DFT results

Formula  Symmetry  System  Functional  Result
IrSbS₀.₅Te₀.₅  P2₁3  substitutionally disordered alloy  hybrid DFT (HSE06)  calculated band gap with spin-orbit coupling 1.61 eV; calculated least direct gap 2.00 eV; calculated gap bowing 0.50 eV; bowing with spin-orbit coupling 0.40 eV
Sr₁.₂₅Ca₀.₇₅SiO₄  P2₁/c  substitutionally disordered alloy  hybrid DFT (HSE06)  calculated band gap with spin-orbit coupling 6.35 eV; calculated gap bowing 0.52 eV
ZnSe₀.₇₄₅S₀.₂₅₅  F4̄3m  substitutionally disordered alloy  hybrid DFT (HSE06)  calculated band gap with spin-orbit coupling 2.50 eV; calculated gap bowing 0.35 eV
TaSc₅C₄  C2/m  -  DFT (r2SCAN)  calculated band gap with spin-orbit coupling 0.00 eV
BaSn₀.₂Zr₀.₈(PO₄)₂  C2/m  substitutionally disordered alloy  hybrid DFT (HSE06)  calculated band gap with spin-orbit coupling 6.24 eV; calculated least direct gap 6.28 eV; calculated gap bowing -0.67 eV
HfTiCu2Sn4  P4mm  -  DFT (r2SCAN)  calculated band gap with spin-orbit coupling 0.00 eV
VNiTe₄  P2/m  -  r²SCAN+rVV10  calculated band gap with spin-orbit coupling 0.00 eV
HfO₁.₉₅₈Se₀.₀₄₂  P2₁/c  substitutionally disordered alloy  hybrid DFT (HSE06)  calculated band gap with spin-orbit coupling 4.29 eV